First-principles data

Crystal & Space group & Method & Bare Drude plasma energy [eV] & Lowest unscreened intraband plasma energy over electric-field directions [eV] & Energy of the lowest-lying plasmon [eV] & −ε$_{1}$/ε$_{2}$ at 633 nm & Total solar absorptance of an opaque surface [%] & Daylight transmittance of a 10 nm film [%] \\
\hline
PdPt2Au8 & C2/m & DFT-r2SCAN & 5.54 & 5.00 & 23.82 & 0.45 & 33 & 27 \\